Formula & Space group & Case & Theory & Result \\
\hline
K$_{3}$LaBr$_{6}$ & C2/m & - & DFT (PBEsol) & average ε$_{∞}$ 2.808; n$_{∞}$ (orientational average) 1.676 \\
HgZn$_{5}$S$_{4}$Te$_{2}$ & R3 & +1.5% [11$\bar{2}$0]/[0001] shear strain & SCAN0 & computed bandgap energy 2.32 eV \\
NbPt & P2/m & - & DFT (PBEsol) & incompressibility 254 GPa \\
MgAg6Al & P-6m2 & - & HSE06 hybrid DFT & computed bandgap energy 0.00 eV \\